Crystal & Symmetry & Theory & ε$_1$ at 633 nm & Imaginary part of the dielectric constant at a wavelength of 633 nm \\
\hline
V$_2$P & Pnma, no. 62 & r²SCAN & -2.2 & 24 \\
La$_2$CuAu$_3$Ga$_4$ & P$\bar{4}$m2, no. 115 & r²SCAN & -5.0 & 18 \\
BaZn$_2$Ga$_3$ & P6/mmm, no. 191 & r²SCAN & -10 & 21 \\
Y3SiTe2 & Immm & r²SCAN+rVV10 & 7.8 & 9.2 \\
TiV$_8$Mo$_3$ & P3m1, no. 156 & r²SCAN & 2.1 & 36 \\
Ba$_2$Pd$_4$Ga$_3$Ge & P$\bar{4}$m2, no. 115 & r²SCAN & -11 & 13 \\
Ag$_{10}$In$_6$Ga & P$\bar{3}$1m, no. 162 & r²SCAN & -22 & 21 \\
ScZrAs2 & P4/mmm & r²SCAN & 6.0 & 9.4 \\
Ag$_6$Au$_5$In & Immm, no. 71 & r²SCAN & -16 & 5.3 \\
SrPt$_3$In$_3$ & P6$_3$/m, no. 176 & r²SCAN & -6.8 & 15 \\
AgZn5Al6 & Cmmm & r²SCAN & -21 & 20 \\
Ca$_3$Zn$_4$Si$_4$ & Immm, no. 71 & r²SCAN & 10 & 14 \\
Ba$_4$La$_3$YTe$_8$ & R$\bar{3}$m, no. 166 & r²SCAN+rVV10 & 2.4 & 1.5 \\
YMgRhCu & F$\bar{4}$3m, no. 216 & r²SCAN & -6.1 & 9.2 \\
MgCo4Sn6 & I-42m & r²SCAN & 15 & 19 \\
Y$_4$MgAl$_{12}$ & Im$\bar{3}$m, no. 229 & r²SCAN & -6.6 & 29 \\
Co$_2$AsTe & P$\bar{6}$m2, no. 187 & r²SCAN & -5.9 & 19 \\
BaNi$_4$As$_2$ & R$\bar{3}$m, no. 166 & r²SCAN & -4.0 & 12 \\
In$_4$As$_3$Te & I$\bar{4}$2m, no. 121 & r²SCAN+rVV10 & 8.5 & 0.49 \\
Cu$_3$SeS & Ama2, no. 40 & r²SCAN & 3.1 & 1.1 \\
Ta$_8$Nb$_2$Al & P$\bar{1}$, no. 2 & r²SCAN & -6.9 & 18 \\
monoclinic Y6AuTe3S2 & C2/m, #12 & r²SCAN+rVV10 & 0.13 & 7.8 \\
La$_2$MgPd & P4/mmm, no. 123 & r²SCAN & -2.3 & 15 \\
Zn$_6$Ga$_5$ & C2/m, no. 12 & r²SCAN & -45 & 33 \\
ScAl$_2$ & Cmmm, no. 65 & r²SCAN & -5.7 & 23 \\
La$_3$Al$_3$Sn$_2$ & Cmcm, no. 63 & r²SCAN & 3.8 & 17 \\
Au5In4 & C2/m & r²SCAN & -20 & 19 \\
Fe$_2$AuAl$_3$ & P4/mmm, no. 123 & r²SCAN & -3.7 & 21 \\
ZrIr$_6$Ga$_5$ & Cmmm, no. 65 & r²SCAN & 5.3 & 16 \\
CaSc$_3$Ru$_2$ & P4/mmm, no. 123 & r²SCAN & -1.4 & 15 \\
CaMgAu$_2$Al$_2$ & P$\bar{3}$m1, no. 164 & r²SCAN & -9.7 & 15 \\
Hf$_2$Sb$_3$Te & Cm, no. 8 & r²SCAN+rVV10 & 15 & 15 \\